DFT results

CsCl-type ScRu, at the r2SCAN equilibrium geometry by r2SCAN + Boltzmann transport with a constant mean free path (remark: this method missed its lab check) => ordinary Hall coefficient for ωcτ ≪ 1 at 295 K (RH < 0 for electrons) 0.904 ×10⁻¹⁰ m³/C
Ni2CuSb (space group Fm-3m), r2SCAN structure by r2SCAN + Boltzmann transport with a constant relaxation time (remark: this method missed its lab check on Hall coefficients for a constant mean free path; the lattice has imaginary phonons at 295 K in one or more functionals) => ordinary Hall coefficient for ωcτ ≪ 1 at 295 K (RH < 0 for electrons) 0.367 ×10⁻¹⁰ m³/C
Lu3Ni2Ge3 (space group Cmcm, No. 63), structure optimized with r2SCAN, axes chosen so that c > b > a by LAK + Boltzmann transport with a constant relaxation time (remark: the same calculation in r2SCAN missed its lab check on Hall coefficients for a constant mean free path; so anisotropic that a polycrystal's value can lie far from the mean) => ordinary Hall coefficient for B ∥ a and ωcτ ≪ 1 at 295 K (RH < 0 for electrons) -5.72 ×10⁻¹⁰ m³/C, ordinary RH at 295 K (H ∥ b, low-field limit, negative if electron-like) 5.62 ×10⁻¹⁰ m³/C, ordinary Hall coefficient R0 in the low-field limit (T = 295 K, H ∥ c, negative for electrons) 11.9 ×10⁻¹⁰ m³/C, 295 K ordinary Hall coeff. (low field, avg. over directions, − for electrons, + for holes) 3.94 ×10⁻¹⁰ m³/C
B2 ScCu by PBEsol + Boltzmann transport with electron-phonon scattering (remark: the same calculation in r2SCAN missed its lab check on Hall coefficients for a constant mean free path) => ordinary Hall coefficient for ωcτ ≪ 1 at 295 K (RH < 0 for electrons) 0.437 ×10⁻¹⁰ m³/C, phonon-limited Hall mobility μH at 295 K 2.1 cm²/(V s)
BaPtSi (space group P2_13, No. 198), at the r2SCAN equilibrium geometry by r2SCAN + Boltzmann transport with a constant relaxation time (remark: this method missed its lab check on Hall coefficients for a constant mean free path) => ordinary Hall coefficient for ωcτ ≪ 1 at 295 K (RH < 0 for electrons) 12.8 ×10⁻¹⁰ m³/C
TaReSi (space group P-62m, No. 189), at the r2SCAN equilibrium geometry by PBEsol + Boltzmann transport with a constant relaxation time (remark: the same calculation in r2SCAN missed its lab check on Hall coefficients for a constant mean free path; the mean Hall coefficient's sign depends on the scattering that is assumed; may not be converged) => ordinary Hall coefficient for B ∥ a and ωcτ ≪ 1 at 295 K (RH < 0 for electrons) -1.31 ×10⁻¹⁰ m³/C, ordinary Hall coefficient R0 in the low-field limit (T = 295 K, H ∥ c, negative for electrons) -1.74 ×10⁻¹⁰ m³/C, 295 K ordinary Hall coeff. (low field, avg. over directions, − for electrons, + for holes) -1.45 ×10⁻¹⁰ m³/C
PtGa (space group P2_13, No. 198), at the r2SCAN equilibrium geometry by LAK + Boltzmann transport with a constant relaxation time (remark: the same calculation in r2SCAN missed its lab check on Hall coefficients for a constant mean free path) => ordinary Hall coefficient for ωcτ ≪ 1 at 295 K (RH < 0 for electrons) 7.01 ×10⁻¹⁰ m³/C
Lu5Ge3C (space group P6_3/mcm, No. 193), at the r2SCAN equilibrium geometry by PBEsol + Boltzmann transport with a constant mean free path (remark: the same calculation in r2SCAN missed its lab check; so anisotropic that a polycrystal's value can lie far from the mean) => ordinary Hall coefficient for B ∥ a and ωcτ ≪ 1 at 295 K (RH < 0 for electrons) 8.75 ×10⁻¹⁰ m³/C, ordinary Hall coefficient R0 in the low-field limit (T = 295 K, H ∥ c, negative for electrons) -3.90 ×10⁻¹⁰ m³/C, 295 K ordinary Hall coeff. (low field, avg. over directions, − for electrons, + for holes) 4.54 ×10⁻¹⁰ m³/C
γ-Nb4N3 (space group I4/mmm, No. 139), at the r2SCAN equilibrium geometry by PBEsol + Boltzmann transport with a constant mean free path (remark: the same calculation in r2SCAN missed its lab check; a component's sign depends on the scattering that is assumed) => ordinary Hall coefficient for B ∥ a and ωcτ ≪ 1 at 295 K (RH < 0 for electrons) 0.680 ×10⁻¹⁰ m³/C, ordinary Hall coefficient R0 in the low-field limit (T = 295 K, H ∥ c, negative for electrons) 0.082 ×10⁻¹⁰ m³/C, 295 K ordinary Hall coeff. (low field, avg. over directions, − for electrons, + for holes) 0.481 ×10⁻¹⁰ m³/C
LuCu4Al8 (space group I4/mmm, No. 139), at the r2SCAN equilibrium geometry by r2SCAN + spin-orbit coupling + Boltzmann transport with a constant mean free path (remark: the same calculation in r2SCAN missed its lab check; a component's sign depends on the scattering that is assumed) => ordinary Hall coefficient for B ∥ a and ωcτ ≪ 1 at 295 K (RH < 0 for electrons) 1.75 ×10⁻¹⁰ m³/C, ordinary Hall coefficient R0 in the low-field limit (T = 295 K, H ∥ c, negative for electrons) -0.970 ×10⁻¹⁰ m³/C, 295 K ordinary Hall coeff. (low field, avg. over directions, − for electrons, + for holes) 0.841 ×10⁻¹⁰ m³/C
LuIrSi (space group Pnma, No. 62), r2SCAN-optimized geometry with lattice parameters b < a < c by LAK + Boltzmann transport with a constant relaxation time (remark: the same calculation in r2SCAN missed its lab check on Hall coefficients for a constant mean free path; the mean Hall coefficient's sign depends on the scattering that is assumed) => ordinary Hall coefficient for B ∥ a and ωcτ ≪ 1 at 295 K (RH < 0 for electrons) 5.84 ×10⁻¹⁰ m³/C, ordinary RH at 295 K (H ∥ b, low-field limit, negative if electron-like) 3.02 ×10⁻¹⁰ m³/C, ordinary Hall coefficient R0 in the low-field limit (T = 295 K, H ∥ c, negative for electrons) -4.24 ×10⁻¹⁰ m³/C, 295 K ordinary Hall coeff. (low field, avg. over directions, − for electrons, + for holes) 1.54 ×10⁻¹⁰ m³/C
RhSb (space group Pnma), r2SCAN structure, axes b < a < c by r2SCAN + Boltzmann transport with a constant relaxation time (remark: this method missed its lab check on Hall coefficients for a constant mean free path; the mean Hall coefficient's sign depends on the scattering that is assumed) => ordinary Hall coefficient for B ∥ a and ωcτ ≪ 1 at 295 K (RH < 0 for electrons) 3.09 ×10⁻¹⁰ m³/C, ordinary RH at 295 K (H ∥ b, low-field limit, negative if electron-like) -4.53 ×10⁻¹⁰ m³/C, ordinary Hall coefficient R0 in the low-field limit (T = 295 K, H ∥ c, negative for electrons) 7.52 ×10⁻¹⁰ m³/C, 295 K ordinary Hall coeff. (low field, avg. over directions, − for electrons, + for holes) 2.03 ×10⁻¹⁰ m³/C
CaAg2 (space group Imma), r2SCAN structure, axes a < b < c by r2SCAN + spin-orbit coupling + Boltzmann transport with a constant relaxation time (remark: the same calculation in r2SCAN missed its lab check on Hall coefficients for a constant mean free path) => ordinary Hall coefficient for B ∥ a and ωcτ ≪ 1 at 295 K (RH < 0 for electrons) -4.72 ×10⁻¹⁰ m³/C, ordinary RH at 295 K (H ∥ b, low-field limit, negative if electron-like) -1.90 ×10⁻¹⁰ m³/C, ordinary Hall coefficient R0 in the low-field limit (T = 295 K, H ∥ c, negative for electrons) -1.83 ×10⁻¹⁰ m³/C, 295 K ordinary Hall coeff. (low field, avg. over directions, − for electrons, + for holes) -2.82 ×10⁻¹⁰ m³/C
CaAl2Ge2 (space group P-3m1, No. 164), at the r2SCAN equilibrium geometry by LAK + Boltzmann transport with a constant mean free path (remark: the same calculation in r2SCAN missed its lab check; its Fermi surface is small, so slight doping could change this greatly; the mean Hall coefficient's sign depends on the scattering that is assumed; so anisotropic that a polycrystal's value can lie far from the mean) => ordinary Hall coefficient for B ∥ a and ωcτ ≪ 1 at 295 K (RH < 0 for electrons) 5.96 ×10⁻¹⁰ m³/C, ordinary Hall coefficient R0 in the low-field limit (T = 295 K, H ∥ c, negative for electrons) -41.1 ×10⁻¹⁰ m³/C, 295 K ordinary Hall coeff. (low field, avg. over directions, − for electrons, + for holes) -9.73 ×10⁻¹⁰ m³/C
Sc3PbB (space group Pm-3m, No. 221), at the r2SCAN equilibrium geometry by HSE06 + Boltzmann transport with a constant mean free path (remark: the same calculation in r2SCAN missed its lab check; the mean Hall coefficient's sign depends on the scattering that is assumed) => ordinary Hall coefficient for ωcτ ≪ 1 at 295 K (RH < 0 for electrons) -1.74 ×10⁻¹⁰ m³/C
La2TeI2 (space group R-3m, No. 166), at the r2SCAN equilibrium geometry by PBEsol + Boltzmann transport with a constant relaxation time (remark: the same calculation in r2SCAN missed its lab check on Hall coefficients for a constant mean free path; without dispersion, so weakly bound layers or chains may lie too far apart; the mean Hall coefficient's sign depends on the scattering that is assumed; so anisotropic that a polycrystal's value can lie far from the mean; numerically unsure, as it hardly conducts in one direction) => ordinary Hall coefficient for B ∥ a and ωcτ ≪ 1 at 295 K (RH < 0 for electrons) 7.33 ×10⁻¹⁰ m³/C, ordinary Hall coefficient R0 in the low-field limit (T = 295 K, H ∥ c, negative for electrons) -1.21 ×10⁻¹⁰ m³/C, 295 K ordinary Hall coeff. (low field, avg. over directions, − for electrons, + for holes) 4.49 ×10⁻¹⁰ m³/C
RhPb2 (space group I4/mcm, No. 140), at the r2SCAN equilibrium geometry by PBEsol + Boltzmann transport with a constant relaxation time (remark: the same calculation in r2SCAN missed its lab check on Hall coefficients for a constant mean free path; the mean Hall coefficient's sign depends on the scattering that is assumed) => ordinary Hall coefficient for B ∥ a and ωcτ ≪ 1 at 295 K (RH < 0 for electrons) 3.10 ×10⁻¹⁰ m³/C, ordinary Hall coefficient R0 in the low-field limit (T = 295 K, H ∥ c, negative for electrons) -1.76 ×10⁻¹⁰ m³/C, 295 K ordinary Hall coeff. (low field, avg. over directions, − for electrons, + for holes) 1.48 ×10⁻¹⁰ m³/C
ScNi2Si2 (space group I4/mmm, No. 139), at the r2SCAN equilibrium geometry by LAK + Boltzmann transport with a constant relaxation time (remark: the same calculation in r2SCAN missed its lab check on Hall coefficients for a constant mean free path) => ordinary Hall coefficient for B ∥ a and ωcτ ≪ 1 at 295 K (RH < 0 for electrons) 1.33 ×10⁻¹⁰ m³/C, ordinary Hall coefficient R0 in the low-field limit (T = 295 K, H ∥ c, negative for electrons) -1.16 ×10⁻¹⁰ m³/C, 295 K ordinary Hall coeff. (low field, avg. over directions, − for electrons, + for holes) 0.497 ×10⁻¹⁰ m³/C
TaRuSi (space group Ima2), r2SCAN structure, axes c < a < b by r2SCAN + spin-orbit coupling + Boltzmann transport with a constant mean free path (remark: the same calculation in r2SCAN missed its lab check; so anisotropic that a polycrystal's value can lie far from the mean) => ordinary Hall coefficient for B ∥ a and ωcτ ≪ 1 at 295 K (RH < 0 for electrons) -7.65 ×10⁻¹⁰ m³/C, ordinary RH at 295 K (H ∥ b, low-field limit, negative if electron-like) -5.20 ×10⁻¹⁰ m³/C, ordinary Hall coefficient R0 in the low-field limit (T = 295 K, H ∥ c, negative for electrons) -3.26 ×10⁻¹⁰ m³/C, 295 K ordinary Hall coeff. (low field, avg. over directions, − for electrons, + for holes) -5.37 ×10⁻¹⁰ m³/C
Sr3In4Pb (space group Cmcm, No. 63), structure optimized with r2SCAN, axes chosen so that c > b > a by HSE06 + Boltzmann transport with a constant relaxation time (remark: the same calculation in r2SCAN missed its lab check on Hall coefficients for a constant mean free path; the mean Hall coefficient's sign depends on the scattering that is assumed; so anisotropic that a polycrystal's value can lie far from the mean) => ordinary Hall coefficient for B ∥ a and ωcτ ≪ 1 at 295 K (RH < 0 for electrons) -17.5 ×10⁻¹⁰ m³/C, ordinary RH at 295 K (H ∥ b, low-field limit, negative if electron-like) 20.7 ×10⁻¹⁰ m³/C, ordinary Hall coefficient R0 in the low-field limit (T = 295 K, H ∥ c, negative for electrons) 72.5 ×10⁻¹⁰ m³/C, 295 K ordinary Hall coeff. (low field, avg. over directions, − for electrons, + for holes) 25.2 ×10⁻¹⁰ m³/C
LiCaGe2 (space group Pnma), r2SCAN structure, axes b < a < c by PBEsol + Boltzmann transport with a constant mean free path (remark: the same calculation in r2SCAN missed its lab check; so anisotropic that a polycrystal's value can lie far from the mean) => ordinary Hall coefficient for B ∥ a and ωcτ ≪ 1 at 295 K (RH < 0 for electrons) 4.38 ×10⁻¹⁰ m³/C, ordinary RH at 295 K (H ∥ b, low-field limit, negative if electron-like) 10.2 ×10⁻¹⁰ m³/C, ordinary Hall coefficient R0 in the low-field limit (T = 295 K, H ∥ c, negative for electrons) 6.75 ×10⁻¹⁰ m³/C, 295 K ordinary Hall coeff. (low field, avg. over directions, − for electrons, + for holes) 7.10 ×10⁻¹⁰ m³/C
L12 VRh3 by RPBE + Boltzmann transport with electron-phonon scattering (remark: the same calculation in r2SCAN missed its lab check on Hall coefficients for a constant mean free path) => ordinary Hall coefficient for ωcτ ≪ 1 at 295 K (RH < 0 for electrons) 3.64 ×10⁻¹⁰ m³/C, phonon-limited Hall mobility μH at 295 K 30 cm²/(V s)
Cs5Hg19 (space group I4/m, No. 87), at the r2SCAN equilibrium geometry by HSE06 + Boltzmann transport with a constant mean free path (remark: the same calculation in r2SCAN missed its lab check) => ordinary Hall coefficient for B ∥ a and ωcτ ≪ 1 at 295 K (RH < 0 for electrons) -36.7 ×10⁻¹⁰ m³/C, ordinary Hall coefficient R0 in the low-field limit (T = 295 K, H ∥ c, negative for electrons) -22.5 ×10⁻¹⁰ m³/C, 295 K ordinary Hall coeff. (low field, avg. over directions, − for electrons, + for holes) -32.0 ×10⁻¹⁰ m³/C
LaRh3 (space group R-3m, No. 166), at the r2SCAN equilibrium geometry by HSE06 + Boltzmann transport with a constant relaxation time (remark: the same calculation in r2SCAN missed its lab check on Hall coefficients for a constant mean free path) => ordinary Hall coefficient for B ∥ a and ωcτ ≪ 1 at 295 K (RH < 0 for electrons) 0.456 ×10⁻¹⁰ m³/C, ordinary Hall coefficient R0 in the low-field limit (T = 295 K, H ∥ c, negative for electrons) 1.66 ×10⁻¹⁰ m³/C, 295 K ordinary Hall coeff. (low field, avg. over directions, − for electrons, + for holes) 0.857 ×10⁻¹⁰ m³/C
Sr2Rh5B4 (space group Fmmm, No. 69), structure optimized with r2SCAN, axes chosen so that c > b > a by HSE06 + Boltzmann transport with a constant mean free path (remark: the same calculation in r2SCAN missed its lab check) => ordinary Hall coefficient for B ∥ a and ωcτ ≪ 1 at 295 K (RH < 0 for electrons) 1.70 ×10⁻¹⁰ m³/C, ordinary RH at 295 K (H ∥ b, low-field limit, negative if electron-like) 7.80 ×10⁻¹⁰ m³/C, ordinary Hall coefficient R0 in the low-field limit (T = 295 K, H ∥ c, negative for electrons) 4.69 ×10⁻¹⁰ m³/C, 295 K ordinary Hall coeff. (low field, avg. over directions, − for electrons, + for holes) 4.73 ×10⁻¹⁰ m³/C
LiPt2 (space group Fd-3m, No. 227), at the r2SCAN equilibrium geometry by r2SCAN + spin-orbit coupling + Boltzmann transport with a constant relaxation time (remark: the same calculation in r2SCAN missed its lab check on Hall coefficients for a constant mean free path) => ordinary Hall coefficient for ωcτ ≪ 1 at 295 K (RH < 0 for electrons) 2.58 ×10⁻¹⁰ m³/C
La5B2N6 (space group C2/m, No. 12), r2SCAN-relaxed structure, b < c < a by PBEsol + Boltzmann transport with a constant mean free path (remark: the same calculation in r2SCAN missed its lab check; so anisotropic that a polycrystal's value can lie far from the mean) => 295 K ordinary Hall coeff. (low field, avg. over directions, − for electrons, + for holes) -17.7 ×10⁻¹⁰ m³/C
LuPtGa (space group Pnma, No. 62), r2SCAN-optimized geometry with lattice parameters b < a < c by HSE06 + Boltzmann transport with a constant relaxation time (remark: the same calculation in r2SCAN missed its lab check on Hall coefficients for a constant mean free path; a component's sign depends on the scattering that is assumed; so anisotropic that a polycrystal's value can lie far from the mean) => ordinary Hall coefficient for B ∥ a and ωcτ ≪ 1 at 295 K (RH < 0 for electrons) 5.17 ×10⁻¹⁰ m³/C, ordinary RH at 295 K (H ∥ b, low-field limit, negative if electron-like) 2.45 ×10⁻¹⁰ m³/C, ordinary Hall coefficient R0 in the low-field limit (T = 295 K, H ∥ c, negative for electrons) 1.02 ×10⁻¹⁰ m³/C, 295 K ordinary Hall coeff. (low field, avg. over directions, − for electrons, + for holes) 2.88 ×10⁻¹⁰ m³/C
cubic NiP2 (space group Pa-3, No. 205), at the r2SCAN equilibrium geometry by PBEsol + Boltzmann transport with a constant mean free path (remark: the same calculation in r2SCAN missed its lab check; it has a gap, or nearly one, in some functional, so may be no metal) => ordinary Hall coefficient for ωcτ ≪ 1 at 295 K (RH < 0 for electrons) 65.9 ×10⁻¹⁰ m³/C
Lu5In3 (space group P6_3/mcm, No. 193), at the r2SCAN equilibrium geometry by r2SCAN + Boltzmann transport with a constant mean free path (remark: this method missed its lab check; a lower, magnetic state may exist; a component's sign depends on the scattering that is assumed; the bands' parts of the mean Hall coefficient nearly cancel, so unequal scattering could change even its sign) => ordinary Hall coefficient for B ∥ a and ωcτ ≪ 1 at 295 K (RH < 0 for electrons) 4.43 ×10⁻¹⁰ m³/C, ordinary Hall coefficient R0 in the low-field limit (T = 295 K, H ∥ c, negative for electrons) -0.656 ×10⁻¹⁰ m³/C, 295 K ordinary Hall coeff. (low field, avg. over directions, − for electrons, + for holes) 2.74 ×10⁻¹⁰ m³/C
YNi2B2C (space group I4/mmm, No. 139), at the r2SCAN equilibrium geometry by LAK + Boltzmann transport with a constant relaxation time (remark: the same calculation in r2SCAN missed its lab check on Hall coefficients for a constant mean free path) => ordinary Hall coefficient for B ∥ a and ωcτ ≪ 1 at 295 K (RH < 0 for electrons) -1.54 ×10⁻¹⁰ m³/C, ordinary Hall coefficient R0 in the low-field limit (T = 295 K, H ∥ c, negative for electrons) -1.51 ×10⁻¹⁰ m³/C, 295 K ordinary Hall coeff. (low field, avg. over directions, − for electrons, + for holes) -1.53 ×10⁻¹⁰ m³/C
Ir6Sn5B2 (space group P-62m), r2SCAN structure by LAK + Boltzmann transport with a constant mean free path (remark: the same calculation in r2SCAN missed its lab check) => ordinary Hall coefficient for B ∥ a and ωcτ ≪ 1 at 295 K (RH < 0 for electrons) 3.60 ×10⁻¹⁰ m³/C, ordinary Hall coefficient R0 in the low-field limit (T = 295 K, H ∥ c, negative for electrons) -1.10 ×10⁻¹⁰ m³/C, 295 K ordinary Hall coeff. (low field, avg. over directions, − for electrons, + for holes) 2.03 ×10⁻¹⁰ m³/C